First-principles data

Compound & Case & Theory & Remark & Result \\
\hline
amorphous HfO2 film surface with an areal OH density of 6.7/nm² & (cyclopentadienyl)tris(dimethylamido)hafnium adsorbed on a full inhibitor layer of acetic acid (bound by AcOH + OH* → C2H3O2* + H2O; 6.7 per nm²), cell footprint 1.19 nm², gas pressure set to 10 Pa & transition-state theory on optB88-vdW//r2SCAN+rVV10 & not checked against measurements; one patch of a glass that a learned potential made; with estimated vibrations & log10 of the fractional coverage of physisorbed or chemisorbed intact molecules in equilibrium with the gas at 250 °C, not counting reactions -4.8 \\
amorphous SiO2 with 4.1 OH per nm² & Hf(NO3)4 adsorbed on a full inhibitor layer of acetic acid (bound by AcOH + OH* → C2H3O2* + H2O; 3.4 per nm²), 1.45 nm² cell, gas at 10 Pa & transition-state theory on r2SCAN+rVV10 & not checked against measurements; one patch of a glass that a learned potential made; the slab has a lower form; with estimated vibrations & log10 of the fractional coverage of physisorbed or chemisorbed intact molecules in equilibrium with the gas at 250 °C, not counting reactions -2.1 \\
non-crystalline Si3N4 with 4.3 surface NH2 and 4.3 surface NH per square nanometer & tetrakis(dimethylamido)molybdenum adsorbed, cell footprint 1.16 nm², gas pressure set to 10 Pa & transition-state theory on ωB97M-V//r2SCAN+rVV10 & not checked against measurements; one patch of a glass that a learned potential made; the reference surface relaxed to a lower form; the slab has a lower form & log10 of the fractional coverage of physisorbed or chemisorbed intact molecules in equilibrium with the gas at 250 °C, not counting reactions -6.3 \\
amorphous InGaZnO4 film surface with an areal OH density of 6.9/nm² & tetrakis(dimethylamido)hafnium adsorbed, cell footprint 1.16 nm², gas pressure set to 10 Pa & transition-state theory on optB88-vdW//r2SCAN+rVV10 & not checked against measurements; a lower, reacted state exists; one patch of a glass that a learned potential made; the slab has a lower form & log10 of the fractional coverage of physisorbed or chemisorbed intact molecules in equilibrium with the gas at 250 °C, not counting reactions 0.0 \\
amorphous Al2O3 film surface with an areal OH density of 7.2/nm² & MoO2Cl2 adsorbed on a full inhibitor layer of methanethiol (bound by MeSH + OH* → CH3S* + H2O; 4.5 per nm²), cell footprint 1.11 nm², gas pressure set to 10 Pa & transition-state theory on rev-vdW-DF2//r2SCAN+rVV10 & not checked against measurements; one patch of a glass that a learned potential made; the slab has a lower form; with estimated vibrations & log10 of the fractional coverage of physisorbed or chemisorbed intact molecules in equilibrium with the gas at 400 °C, not counting reactions -6.9 \\
bare (100) face of TiN & (1-ethyl-1,4-cyclohexadiene)(ethylbenzene)ruthenium adsorbed, cell footprint 1.16 nm², gas pressure set to 10 Pa & transition-state theory on rev-vdW-DF2//r2SCAN+rVV10 & not checked against measurements; a lower, reacted state exists; crowded by its periodic images & log10 of the fractional coverage of physisorbed or chemisorbed intact molecules in equilibrium with the gas at 250 °C, not counting reactions -5.0 \\
clean (110) surface of tungsten & MoF6 adsorbed on a full inhibitor layer of trimethoxy(propyl)silane (bound by Si(nPr)(OMe)3 → SiC5H13O2* + CH2O* + ½ H2; 2.0 per nm²), cell footprint 1.48 nm², gas pressure set to 10 Pa & transition-state theory on rev-vdW-DF2//r2SCAN+rVV10 & not checked against measurements; the adsorbed precursor is ionized, so this holds only at about one per cell; with estimated vibrations & log10 of the fractional coverage of physisorbed or chemisorbed intact molecules in equilibrium with the gas at 400 °C, not counting reactions 0.0 \\
bare Ru(0001) & tricarbonyl(trimethylenemethane)ruthenium adsorbed on a full inhibitor layer of butanethiol (bound by BuSH → C4H9S* + ½ H2; 5.7 per nm²), 1.57 nm² cell, gas at 10 Pa & transition-state theory on optB88-vdW//r2SCAN+rVV10 & not checked against measurements; with estimated vibrations & log10 of the fractional coverage of physisorbed or chemisorbed intact molecules in equilibrium with the gas at 250 °C, not counting reactions -9.6 \\
bare Mo(110) & bis(acetylacetonato)dioxomolybdenum adsorbed on a full inhibitor layer of bis(dimethylamino)dimethylsilane (bound by SiMe2(NMe2)2 → SiC6H17N2* + ½ H2; 2.0 per nm²), 1.54 nm² cell, gas at 10 Pa & transition-state theory on rev-vdW-DF2//r2SCAN+rVV10 & not checked against measurements; it binds more strongly between the inhibitors; the adsorbed precursor is ionized, so this holds only at about one per cell; with estimated vibrations & log10 of the fractional coverage of physisorbed or chemisorbed intact molecules in equilibrium with the gas at 250 °C, not counting reactions -5.5 \\
Cu2O(100) surface bearing 5.6 bridging OH groups per nm², representing the native oxide of copper & HfCl4 adsorbed on a full inhibitor layer of butanethiol (bound by BuSH + OH* → C4H9S* + H2O; 5.6 per nm²), cell footprint 1.43 nm², gas pressure set to 10 Pa & transition-state theory on HSE06-D3(BJ)//r2SCAN+rVV10 & not checked against measurements; with estimated vibrations & log10 of the fractional coverage of physisorbed or chemisorbed intact molecules in equilibrium with the gas at 250 °C, not counting reactions -9.7 \\
m-ZrO2(-111) hydroxylated with 4.5 bridging OH nm⁻² & tetrakis(dimethylamido)hafnium adsorbed on a full inhibitor layer of trimethoxy(propyl)silane (bound by Si(nPr)(OMe)3 + H* → SiC5H13O2* + CH4O; 2.3 per nm²), cell footprint 1.33 nm², gas pressure set to 10 Pa & transition-state theory on ωB97M-V//r2SCAN+rVV10 & not checked against measurements; with estimated vibrations & log10 of the fractional coverage of physisorbed or chemisorbed intact molecules in equilibrium with the gas at 250 °C, not counting reactions -8.9 \\